1. one HCl molecule on free-standing nanoporous monolayer h-BN (one six-atom ring removed, 6 rim atoms each terminated by one H), at the maximum of the minimum-energy path through the sheet: r2SCAN+rVV10 distance of its centre of mass from the sheet's mid-plane 0.47 Å, lateral distance of its centre of mass from the defect's centre 0.26 Å, acute angle between the line from the molecule's Cl to its H and the sheet's normal 49 degrees, Bader charge of the molecule 0.00 e, shortest distance from the molecule's Cl to the sheet's H 2.19 Å, shortest distance from the molecule's H to the sheet's H 1.68 Å
2. single NH₃ molecule on suspended graphene with a one-ring hexavacancy whose 6 edge carbons are substituted by oxygen, at the bottom of the physisorption potential well: r2SCAN+rVV10 distance of its centre of mass from the sheet's mid-plane 1.91 Å, lateral distance of its centre of mass from the defect's centre 0.17 Å, angle between the line from the molecule's N to the mean of its H and the normal that points away from the sheet 132 degrees, Bader charge of the molecule 0.00 e, shortest distance from the molecule's H to the sheet's O 2.42 Å, longest N-H bond length in the molecule 1.017 Å